| formula | symmetry | system | method | result | measured |
|---|---|---|---|---|---|
| monoclinic As2Se3 | P21/c | Bi substituting for Se (site 2 of 3), 1 in 24 | HSE06+D3(BJ) | calculated widest gap in the density of states around EF 1.010 eV; calculated E_LUMO − E_HOMO 1.010 eV; total magnetization of the cell 1 μB; maximum local spin moment 0.333 μB | undoped As2Se3 (P21/c): band gap = 2.1 eV (crystalline) |
| Ra2IrNiO6 | Fm-3m | Cu substituting for Ni, 1 in 4 | SCAN0 | calculated widest gap in the density of states around EF 0.275 eV; total magnetization of the cell 19 μB; maximum local spin moment 1.805 μB | - |
| GaB₂P₂Sb | P3m1 | neutral point defect Va_Ga, 24-atom host supercell | HSE06 hybrid DFT | calculated widest gap in the density of states around EF 0.382 eV; calculated E_LUMO − E_HOMO 0.000 eV | - |
| SnSi₂N₄ | Cc | point defect O_N (site 2 of 4), 1 out of 16 | LAK | calculated widest gap in the density of states around EF 1.188 eV; calculated E_LUMO − E_HOMO 0.713 eV | - |
| MgCu2SiS3Se | Cm | Cl substituting for S (site 1 of 2), 1 in 15 | evGW@r²SCAN | calculated widest gap in the density of states around EF 1.601 eV; calculated E_LUMO − E_HOMO 1.601 eV | - |
| ordered In₀.₇₅Ga₀.₂₅Sb | P4̄m2 | - | HISS | calculated widest gap in the density of states around EF 0.699 eV; calculated E_LUMO − E_HOMO 0.699 eV | - |
| Ga₂Ti₂O₇ | P2₁/c | neutral point defect Ga_Ti, 44-atom host supercell | SOGGA11-X | calculated widest gap in the density of states around EF 3.779 eV; calculated E_LUMO − E_HOMO 3.258 eV; total magnetization of the cell 1 μB; maximum local spin moment 0.692 μB | - |
| ZrGeO₄ | I4₁/a | point defect Sn_Ge, 1 out of 4 | HSE06 hybrid DFT | calculated widest gap in the density of states around EF 5.742 eV; calculated E_LUMO − E_HOMO 5.742 eV | - |